Calculated properties

Formula; Symmetry; Functional; Formation energy [eV/atom]
KNaAu2Te2; P-3m1; GGA-PBEsol; -0.6
rhombohedral ScZn3GaSe6 (scandium zinc gallium selenide); R3m; MACE-MPA-0 (machine-learned potential); -0.9